DFT results

According to HSE06 on r²SCAN geometries, an O atom (bonded to 1 In and 3 Zn; 3.10 Å from the defect) at an O vacancy holding one H (charge -1; as H on metal; the missing O was bonded to 1 Ga and 2 Zn; nearest metals Zn at 1.6 Å, Ga at 1.7 Å, Zn at 2.1 Å, Zn at 2.8 Å and Zn at 3.7 Å) in low-density a-InGaZnO4 model with ρ = 5.24 g·cm⁻³ (remark: such values missed their lab check; a learned potential made the glass; it may ionize in a larger cell; metals trap two of the electrons, and in HSE06 such forms are almost never as stable as charge +1) has a ¹⁷O quadrupolar coupling constant C_Q of 1.86 MHz.